Simulation summary

Compound; System; Theory; Remark; Activation barrier from the adsorbed state [eV]; Energy of the transition state above the separated reactants [eV]; Reverse activation energy [eV]; Overall energy barrier (largest rise from any state to a later one) [eV]
otherwise H-terminated 4H-SiC(11-20); "reaction SiH2Cl2(g) → SiHCl2* + H* (dissociative adsorption; SiHCl2 goes to the C atom and H to the Si atom) at two bonded surface atoms (bare Si and bare C), 1.07 nm² cell"; ωB97M-V//r2SCAN+rVV10; r2SCAN+rVV10 missed its lab check on barriers; 0.13; -0.40; 2.24; 0.13